Calculated properties

* InAl5P3Sb3 [P3m1]: LDA formation energy -0.27 eV per atom